When Cd_In in Ni3In (No. 221) (1 out of 8) is calculated with r2SCAN-L, the density of states within about 0.4 eV of the Fermi level is 0.908 states/eV per atom, the spin polarisation near the Fermi level is -39.87 %, the net spin moment of the cell is 6.704 μB and the largest spin moment on one atom is 0.321 μB.
We ran HSE12s on a neutral Ga vacancy in Ti6CuGa2 (P-62m) (27-atom cell) and found that its density of states within about 0.4 eV of the Fermi level is 0.900 states/eV per atom.
We ran optB86b-vdW on TiRhPdGa (No. 119) and found that its density of states within about 0.4 eV of the Fermi level is 0.604 states/eV per atom.
We ran r²SCAN on As_P (next to 4 In) in In2AlN2P (No. 6) (1 out of 4) and found that its density of states within about 0.4 eV of the Fermi level is 0.056 states/eV per atom.
When layered perovskite distrontium ruthenate is calculated with DFT-LDA, the density of states within about 0.4 eV of the Fermi level is 0.475 states/eV per atom.
When NbV4In (No. 216) is calculated with r²SCAN, the density of states within about 0.4 eV of the Fermi level is 1.148 states/eV per atom.
When a neutral Mg-on-Sr antisite (14-fold site) in Sr3Mg4Au4 (Immm) (33-atom cell) is calculated with r2SCAN+SOC, the density of states within about 0.4 eV of the Fermi level is 0.443 states/eV per atom.
When Li_Zn in Zr3IrRhAuZn3 (No. 143) (1 out of 9) is calculated with HISS, the density of states within about 0.4 eV of the Fermi level is 0.471 states/eV per atom.